formula & space group & theory & remark & energy of mixing from CsNa2SbSe4 and CsNa2SbS4 in the I-42m structure [meV/atom] \\
\hline
CsNa$_{2}$SbSeS$_{3}$ & Cm & HSE06 & doubtful: it includes the strain energy of another functional's geometry & 1.470 \\